- In0.3125Ga0.6875As/In0.1875Al0.8125As on a (001) In0.125Al0.875As substrate: HSE06 + SOC CBO (In0.1875Al0.8125As relative to In0.3125Ga0.6875As) 0.613 eV, VBO (In0.3125Ga0.6875As relative to In0.1875Al0.8125As) 0.500 eV, calculated energy gap of In0.3125Ga0.6875As 0.839 eV, calculated energy gap of In0.1875Al0.8125As 1.95 eV
- ZrW2(100) grown on Y2BiO2(001): r2SCAN+rVV10 work of separation 3.41 J m-2, shortest nearest-neighbor distance across the interface 2.91 Å, ΔΦ (ZrW2 relative to Y2BiO2) -1.44 eV
- ScAlN2(100) [wurtzite (11-20)] with a Ba2TiSi2O8(110) overlayer: r2SCAN+rVV10 with HSE06 band edges VBO (Ba2TiSi2O8 relative to ScAlN2) -2.49 eV, CBO (Ba2TiSi2O8 relative to ScAlN2) -0.836 eV
- tetragonal BaTiO3(110) with an AgCoO2(10-10) overlayer: r2SCAN+rVV10 with HSE06 band edges VBO (AgCoO2 relative to BaTiO3) 1.28 eV, CBO (AgCoO2 relative to BaTiO3) 0.787 eV
- ZnAl2O4(001) (spinel type) with a Ni(001) overlayer: r2SCAN+rVV10 (remark: this method failed a lab check: a work of adhesion's change between two substrates) work of separation 1.33 J m-2, work of adhesion (capped at twice the metal surface energy) 1.33 J m-2, contact angle θ 123 °
- I4/mmm In(001) on I4/mmm Ba2ZrS4(001): r2SCAN+rVV10 shortest nearest-neighbor distance across the interface 2.71 Å, interface dipole potential 0.856 eV
- RbCl(100) with a Ta2O5(110) overlayer: r2SCAN+rVV10 with HSE06 band edges VBO (Ta2O5 relative to RbCl) 1.00 eV, CBO (Ta2O5 relative to RbCl) -0.605 eV
- FeP2(010) grown on CuInS2(103): r2SCAN+rVV10 work of separation 1.23 J m-2, shortest nearest-neighbor distance across the interface 2.08 Å, interface dipole potential -0.299 eV